Calculated properties

bare Ru(0001), reaction [C3H5O]* + HfCl4 → Cl* + [C3H5O]HfCl3* at a full inhibitor layer of acetone (bound by acetone → C3H5O* + ½ H2; 4.4 per nm²), 1.57 nm² cell, gas at 10 Pa | transition-state theory on r2SCAN+rVV10 (remark: not checked against measurements; from a constrained structure, not a true saddle; the top may be a constrained point on the way into the layer; with estimated vibrations) | log10(A / s⁻¹) for the reaction from the adsorbed state at 250 °C 13.1 | log10 k_fwd (k_fwd in s⁻¹, adsorbed reactant) at 250 °C 7.4
clean TiN(100) surface, Mo(CO)6 adsorbed on a full inhibitor layer of butanoic acid (bound by nPrCOOH → C4H7O2* + ½ H2; 5.6 per nm²), 1.78 nm² surface unit cell, gas-phase pressure of 10 Pa | transition-state theory on r2SCAN+rVV10 (remark: not checked against measurements; with estimated vibrations) | log10 θ_mol,eq (fractional, non-reactive) at 250 °C -8.8
non-crystalline HfO2 with 6.7 surface OH groups per square nanometer, reaction O-H* + Hf(NMe2)4 → O-Hf(NMe2)3* + HNMe2 (Hf(NMe2)4 = tetrakis(dimethylamido)hafnium) at a full inhibitor layer of hexanethiol (bound by HexSH + OH* → C6H13S* + H2O; 4.2 per nm²), less one molecule per cell,, 1.19 nm² surface unit cell, gas-phase pressure of 10 Pa | transition-state theory on r2SCAN+rVV10 (remark: not checked against measurements; from a constrained structure, not a true saddle; one patch of a glass that a learned potential made; the separated products may be too high; the top may be a constrained point on the way into the layer; with estimated vibrations) | log10 of the net rate per site in s⁻¹ at 150 °C, ignoring competing reactions -15.3 | log10 of the net rate per site in s⁻¹ at 250 °C, ignoring competing reactions -13.5 | log10 of the net rate per site in s⁻¹ at 350 °C, ignoring competing reactions -12.2
4H-SiC(0001), with one H on each top Si atom, reaction Si-H* + Hf(NEtMe)4 → Si-NEtMe* + HfH(NEtMe)3 (Hf(NEtMe)4 = tetrakis(ethylmethylamido)hafnium), 1.56 nm² cell | r2SCAN+rVV10 (remark: not checked against measurements; on the hexagonally stacked one of this polytype's two terraces) | reaction energy from the separated reactants to the separated products 0.86 eV
non-crystalline SiO2 with 4.1 surface OH groups per square nanometer, reaction C6H15Si* + H2 → C6H16Si + H* at a full inhibitor layer of butyl(dimethylamino)dimethylsilane (bound by SiMe2(nBu)(NMe2) + H* → SiC6H15* + C2H7N; 2.1 per nm²), 1.45 nm² surface unit cell, gas-phase pressure of 10 Pa | transition-state theory on ωB97M-V//r2SCAN+rVV10 (remark: r2SCAN+rVV10 missed its lab check on layers' densities and losses; one patch of a glass that a learned potential made; the slab has a lower form) | Arrhenius activation energy referenced to the adsorbed state at 250 °C 2.68 eV | log10 k_fwd (k_fwd in s⁻¹, adsorbed reactant) at 250 °C -14.5 | decadic logarithm of the reverse reaction rate constant, k in s⁻¹, at 250 °C -0.5 | log10 γ (γ = reaction probability per collision) at 250 °C -28.9
clean (110) surface of tungsten, reaction MoO2(acac)2 → MoO(acac)2* + O* (MoO2(acac)2 = bis(acetylacetonato)dioxomolybdenum) at a full inhibitor layer of acetylacetone (enol) (bound by Hacac → C5H7O2* + ½ H2; 2.7 per nm²), 1.48 nm² surface unit cell, gas-phase pressure of 10 Pa | transition-state theory on r2SCAN+rVV10 (remark: not checked against measurements; from a constrained structure, not a true saddle; other bonds change too; the inhibitors move aside, over an unknown barrier; the top may be a constrained point on the way into the layer; with estimated vibrations) | Arrhenius activation energy referenced to the adsorbed state at 250 °C 0.91 eV | log10(A / s⁻¹) for the reaction from the adsorbed state at 250 °C 12.1 | log10 k_fwd (k_fwd in s⁻¹, adsorbed reactant) at 250 °C 3.3 | decadic logarithm of the reverse reaction rate constant, k in s⁻¹, at 250 °C -2.2 | log10 of the forward turnover frequency in s⁻¹ at 250 °C, neglecting the reverse reaction -3.4
clean (111) surface of copper, bis(ethylcyclopentadienyl)ruthenium adsorbed on a full inhibitor layer of octylphosphonic acid (bound by OctPO3H2 → PC8H18O3* + ½ H2; 5.4 per nm²), less one molecule per cell,, simulation cell cross-section 1.48 nm² | rev-vdW-DF2//r2SCAN+rVV10 (remark: not checked against measurements; the reference layer relaxed to a lower form) | energy of molecular adsorption, with negative values meaning bound -0.42 eV
clean (111) surface of platinum, (2,4-dimethylpentadienyl)(ethylcyclopentadienyl)ruthenium adsorbed, 1.07 nm² surface unit cell, gas-phase pressure of 10 Pa | transition-state theory on r2SCAN+rVV10 (remark: its electronic state is in doubt; the adsorbed molecule has a nearly broken bond) | log10 θ_mol,eq (fractional, non-reactive) at 250 °C 0.0
NiSi(010) (bare, space group Pnma, shortest axis b), reaction MoCl5 → MoCl4* + Cl* at a full inhibitor layer of butanethiol (bound by BuSH → C4H9S* + H*; 4.4 per nm²), 1.13 nm² surface unit cell, gas-phase pressure of 10 Pa | transition-state theory on r2SCAN+rVV10 (remark: not checked against measurements; each molecule is taken to wait as the bound ion; other bonds change too; the adsorbed precursor is ionized, so this holds only at about one per cell; the product can fall back, so it assumes a further step that takes 1 s; the slab has a lower form; with estimated vibrations) | log10 of the net rate per site in s⁻¹ at 250 °C, ignoring competing reactions -8.2 | log10 of the net rate per site in s⁻¹ at 400 °C, ignoring competing reactions -7.9 | log10 of the net rate per site in s⁻¹ at 550 °C, ignoring competing reactions -8.9
wurtzite CoO(0001) with 5.7 bridging OH per nm² (a model of cobalt's native oxide), reaction O-H* + Ru(tmm)(CO)3 → O-Ru(CO)3(tmm·H)* (Ru(tmm)(CO)3 = tricarbonyl(trimethylenemethane)ruthenium) at a full inhibitor layer of 3-hexyne (bound by hexyne + H* → C6H11*; 2.8 per nm²), less one molecule per cell,, 1.40 nm² cell, gas at 10 Pa | transition-state theory on r2SCAN+rVV10 (remark: not checked against measurements; with estimated vibrations) | log10(A / s⁻¹) for the reaction from the adsorbed state at 250 °C 12.9 | log10 k_fwd (k_fwd in s⁻¹, adsorbed reactant) at 250 °C 0.6
native oxide of molybdenum, modeled as amorphous MoO3 with 4.1 OH per nm², HfCl4 adsorbed on a full inhibitor layer of bis(dimethylamino)dimethylsilane (bound by SiMe2(NMe2)2 + H* → SiC4H12N* + C2H7N; 2.0 per nm²), simulation cell cross-section 1.46 nm² | transition-state theory on optB88-vdW//r2SCAN+rVV10 (remark: not checked against measurements; one patch of a glass that a learned potential made; with estimated vibrations) | Arrhenius parameter Ea of molecular desorption at 250 °C 1.19 eV | base-10 logarithm of the rate constant for desorption of the intact molecule in s⁻¹ at 150 °C 3.6 | base-10 logarithm of the rate constant for desorption of the intact molecule in s⁻¹ at 250 °C 6.3 | base-10 logarithm of the rate constant for desorption of the intact molecule in s⁻¹ at 350 °C 8.1
clean (111) surface of iridium, reaction Hf(NMe2)4 → C8H23HfN4* + H* (by C-H scission; Hf(NMe2)4 = tetrakis(dimethylamido)hafnium), simulation cell cross-section 1.02 nm² | r2SCAN+rVV10 (remark: this method missed its lab check on barriers; crowded by its periodic images) | barrier height measured from the adsorbed state 0.63 eV | transition-state energy relative to the separated reactants -3.48 eV
bare cubic TaN(100), distorted, reaction aniline → NHPh* + H* (by N-H scission, on the surface's metal atoms), 1.54 nm² cell | RPBE//r2SCAN+rVV10 (remark: r2SCAN+rVV10 missed its lab check on barriers; a structure isn't fully relaxed; its electronic state is in doubt; the ideal slab's distortion is peculiar to this cell) | barrier height measured from the adsorbed state 1.04 eV | transition-state energy relative to the separated reactants 0.78 eV
clean (110) surface of molybdenum, reaction MoO2Cl2 → MoO2Cl2* (between the inhibitors) at a full inhibitor layer of CF3C2H4SH (bound by CF3C2H4SH → C3H4SF3* + ½ H2; 5.9 per nm²), simulation cell cross-section 1.54 nm² | optB88-vdW//r2SCAN+rVV10 (remark: not checked against measurements; its electronic state is in doubt; the inhibitors move aside, over an unknown barrier; the top may be a constrained point on the way into the layer) | barrier height measured from the adsorbed state 3.32 eV
OH-terminated a-WO3 (4.1 OH/nm²) as a model for tungsten native oxide, reaction O-H* + MoO2Cl2 → O-MoO2Cl* + HCl at a full inhibitor layer of butylphosphonic acid (bound by BuPO3H2 + OH* → PC4H10O3* + H2O; 1.4 per nm²), less one molecule per cell,, 1.46 nm² surface unit cell, gas-phase pressure of 10 Pa | transition-state theory on r2SCAN+rVV10 (remark: not checked against measurements; a lower path may exist; from a constrained structure, not a true saddle; one patch of a glass that a learned potential made; the constraint may raise the top; with estimated vibrations) | log10 of the net rate per site in s⁻¹ at 250 °C, ignoring competing reactions -0.5 | log10 of the net rate per site in s⁻¹ at 400 °C, ignoring competing reactions -0.6 | log10 of the net rate per site in s⁻¹ at 550 °C, ignoring competing reactions -0.6
rutile SnO2(110) with 4.7 nm⁻² terminal OH and 4.7 nm⁻² bridging OH, tricarbonyl(trimethylenemethane)ruthenium adsorbed, simulation cell cross-section 1.29 nm² | r2SCAN+rVV10 (remark: sensitive to the slab's thickness) | closest C···H contact, C of the molecule to H of the surface 2.52 Å | net molecular charge in the adsorbed state (Bader partitioning) 0.00 e
amorphous Si3N4 film surface with NH2 and NH site densities of 4.3 and 4.3 nm⁻², respectively, reaction N-H* + Hf(NMe2)4 → N-Hf(NMe2)3* + HNMe2 (Hf(NMe2)4 = tetrakis(dimethylamido)hafnium) at a full inhibitor layer of octylphosphonic acid (bound by OctPO3H2 + NH2* → PC8H18O3* + NH3; 4.3 per nm²), 1.16 nm² surface unit cell, gas-phase pressure of 10 Pa | transition-state theory on rev-vdW-DF2//r2SCAN+rVV10 (remark: not checked against measurements; from a constrained structure, not a true saddle; its edge-sharing tetrahedra may be unusually reactive; one patch of a glass that a learned potential made; other bonds change too; the slab has a lower form; with estimated vibrations) | log10 k_fwd (k_fwd in s⁻¹, adsorbed reactant) at 250 °C -113.4
clean (111) surface of rhodium, tetrakis(dimethylamido)hafnium adsorbed on a full inhibitor layer of aniline (bound by aniline → C6H6N* + ½ H2; 3.0 per nm²), 0.99 nm² surface unit cell, gas-phase pressure of 10 Pa | transition-state theory on rev-vdW-DF2//r2SCAN+rVV10 (remark: not checked against measurements; its electronic state is in doubt; r2SCAN+rVV10's magnetism here may be an artefact; with estimated vibrations) | log10 θ_mol,eq (fractional, non-reactive) at 250 °C -6.9
disordered RuO2 layer on Ru(0001), with 3.8 OH per nm² (a model of ruthenium's native oxide), carrying the product of O-H* + MoOF4 → O-MoOF3* + HF, reaction MoOF3* + H2 → MoHOF2* + HF, 1.57 nm² surface unit cell, gas-phase pressure of 10 Pa | transition-state theory on rev-vdW-DF2//r2SCAN+rVV10 (remark: not checked against measurements; its electronic state is in doubt; one patch of a glass that a learned potential made) | log10 of the net rate per site in s⁻¹ at 150 °C, ignoring competing reactions -15.2 | log10 of the net rate per site in s⁻¹ at 250 °C, ignoring competing reactions -11.8 | log10 of the net rate per site in s⁻¹ at 350 °C, ignoring competing reactions -9.6 | log10 of the net rate per site in s⁻¹ at 450 °C, ignoring competing reactions -7.9
amorphous Al2O3 with 7.2 F per nm², reaction HfCl4 → HfCl3* + Cl* at a full inhibitor layer of aniline (bound by aniline → aniline*; 0.9 per nm²), 1.11 nm² cell | optB88-vdW//r2SCAN+rVV10 (remark: not checked against measurements; one patch of a glass that a learned potential made; the slab has a lower form) | transition-state energy relative to the separated reactants -1.11 eV | barrier height measured from the adsorbed state 0.25 eV | ETS(inhibited) − ETS(uninhibited), each at its best site 0.10 eV
clean (0001) surface of cobalt, reaction CoCp(CO)2 → Co(CO)2* + C5H5* (CoCp(CO)2 = dicarbonyl(cyclopentadienyl)cobalt) at a full inhibitor layer of butanethiol (bound by BuSH → C4H9S* + ½ H2; 6.1 per nm²), 1.47 nm² surface unit cell, gas-phase pressure of 10 Pa | transition-state theory on optB88-vdW//r2SCAN+rVV10 (remark: not checked against measurements; from a constrained structure, not a true saddle; the final products' energy is unknown; the inhibitors move aside, over an unknown barrier; the top may be a constrained point on the way into the layer; with estimated vibrations) | log10 of the net rate per site in s⁻¹ at 150 °C, ignoring competing reactions -46.0 | log10 of the net rate per site in s⁻¹ at 250 °C, ignoring competing reactions -37.4 | log10 of the net rate per site in s⁻¹ at 350 °C, ignoring competing reactions -31.6